Crystal	Symmetry	Theory	Result
Ti$_{7}$Cs$_{6}$Te$_{14}$	R-3	DFT-r2SCAN	cell volume per atom 34.1 Å3/atom
BaLa5Ir3	P21/m	DFT-r2SCAN	formation energy from the elements -0.56 eV per atom
HfSr$_{3}$O$_{5}$	P2/c	DFT-r2SCAN	cell volume per atom 15.9 Å3/atom
VFe$_{4}$Se$_{5}$	C2/m	r²SCAN+rVV10	cell volume per atom 20.8 Å3/atom